Calculated properties

When LuCoNi3P2 (space group Pmn21) is calculated with DFT (PBEsol), the net magnetic moment is 0.00 μB per atom.
We ran r2SCAN+rVV10 on IIn3Te4 (space group Cm) and found that its net magnetic moment is 0.00 μB per atom.
When Ag7BiO8 (space group Fm-3m) is calculated with DFT (r2SCAN), the net magnetic moment is 0.00 μB per atom.
We ran DFT (r2SCAN) on AlNbTa6 (space group R-3m) and found that its net magnetic moment is 0.00 μB per atom.
We ran r2SCAN+rVV10 on I3Ir (space group C2/m) and found that its net magnetic moment is 0.00 μB per atom.
When CaCuF4 (space group I4/mcm) is calculated with r2SCAN+rVV10, the net magnetic moment is 0.00 μB per atom.
When In2Pb4Sn (space group I4/mmm) is calculated with r2SCAN+rVV10, the net magnetic moment is 0.00 μB per atom.
We ran PBE0 on Cl4Cs2SeZr (space group P4mm) and found that its net magnetic moment is 0.00 μB per atom.
We ran DFT (r2SCAN) on Mg2Y (space group Fd-3m) and found that its net magnetic moment is 0.00 μB per atom.
When H3LiPd (space group Pm-3m) is calculated with DFT (PBE), the net magnetic moment is 0.00 μB per atom.
When Sb2SrZn2 (space group P-3m1) is calculated with hybrid DFT (HSE06), the net magnetic moment is 0.00 μB per atom.
We ran DFT (r2SCAN) on Bi2Pd (space group I4/mmm) and found that its net magnetic moment is 0.00 μB per atom.
We ran DFT (r2SCAN) on NbS4Sn (space group P-3m1) (remark: the magnetic order is undecided) and found that its net magnetic moment is 0.11 μB per atom.
We ran DFT (r2SCAN) on LiO2Tm (space group I4_1/amd) (remark: 4f moments left out) and found that its net magnetic moment is 0.00 μB per atom.
We ran DFT (r2SCAN) on RaPd(CN2)2 (space group P4/m) and found that its net magnetic moment is 0.00 μB per atom.
We ran r2SCAN+D4 on Bi2OS2 (space group P4/nmm) and found that its net magnetic moment is 0.00 μB per atom.